Computed values

PBEsol+DMFT at 600 K with a fixed double counting, paramagnetic predicts that Mg9Tc(CN2)10 in P-3m1 (double counting: fixed, bands: pbesol, kelvin: 600) has a paramagnet's gap by DMFT of 0.0 eV, a mass enhancement by DMFT of 1.75, an electronic heat capacity coefficient γ by DMFT, per formula unit of 16.0 mJ/(mol K²), a paramagnet's largest lasting local moment along one axis by DMFT of 0.54 μB and a largest instantaneous local moment along one axis by DMFT of 1.45 μB.
r2SCAN predicts that Ba2NO3W in No. 71 has a formation energy of -2.32 eV/atom.
r2SCAN predicts that B2S in No. 141 has a formation energy of -0.19 eV/atom.
DD-RSH-CAM with spin-orbit coupling predicts that Ag2AsLiO4 in No. 112 has a calculated band gap of 3.46 eV.